[r²SCAN+U] orthorhombic Ga2CrSbO8 [Cmmm]: high-frequency edge of the phonon DOS = 837 1/cm, mean vibrational frequency = 402 1/cm, TD derived from the average phonon frequency = 771 K, maximum phonon gap = 54 1/cm, vibrational zero-point energy = 74.8 meV atom⁻¹, specific heat at constant volume at 298 K = 0.491 kJ/(kg K)
[r²SCAN+rVV10] rhombohedral Bi2Te2S [R3m], at 300 kelvin: median group velocity of heat-carrying phonons along the direction of highest thermal conductivity = 1.1 km s⁻¹, median heat-carrier lifetime in the most thermally conductive direction = 11 ps
[r²SCAN] beta-HfB2O5, at 600 kelvin: intragrain lattice thermal conductivity along a for a grain size of 100 nm = 4.0 W/mK, intragranular κ_lat along the b axis (grain size 100 nm) = 4.6 W/mK, c-axis lattice thermal conductivity of a single 100 nm grain = 4.8 W/mK
[HSE] monoclinic La2ScCrS6 [P21/c]: high-frequency dielectric constant = 7.35, refractive index (RI) = 2.71, birefringence magnitude = 0.072, sub-bandgap reflectance = 0.213, clamped-ion polarisability = 35.1 Å³ per formula unit